Computed values

LaYbSe3 (Cmcm) | r2SCAN+rVV10 | ratio of absorption cross-section to particle volume for a small sphere suspended in water at wavelengths of 400 to 700 nm: 3.6 μm²/μm³ | ratio of absorption cross-section to particle volume for a small sphere suspended in water at wavelengths of 700 to 1350 nm: 4.1 μm²/μm³
cubic Ca₂PdCu (Fm3̄m) | r2SCAN meta-GGA | V/N: 21.8 Å³ per atom
monoclinic KBeH₃ (P2₁/c) | r2SCAN shifted to the HSE06 gap | refractive index n (λ → ∞): 1.58 | electronic dielectric constant: 2.50 | index of refraction n for 589 nm light: 1.61 | optical birefringence (λ → ∞): 0.018 | 589 nm birefringence: 0.021 | Abbe's number: 34
Zr3MnAl3Ge2 (P-62m) | r2SCAN meta-GGA | largest magnetic moment from the spin density integrated over an atomic sphere: 1.85 μ_B
β-gold monoselenide (C2/m) | r2SCAN meta-GGA | avg. Bader charge (Au): 0.03 e | avg. Bader charge (Se): -0.03 e
Rb5AuBr4 (I4/mmm) | r2SCAN+rVV10 | avg. Bader charge (Rb): 0.83 e | avg. Bader charge (Au): -0.79 e | avg. Bader charge (Br): -0.84 e
tetragonal HfTaSb (I4/mmm) | r2SCAN meta-GGA | mean ε2 over 800–2500 nm (interband only, no Drude term): 29
Bi6Ti3WO18 (P1) | r2SCAN meta-GGA | C45: 0.3 GPa | C46: -0.7 GPa | C56: -4.6 GPa